Formula & Symmetry & Theory & θD^el [K] \\
\hline
V5Pt & Cmmm & PBEsol & 414.1 \\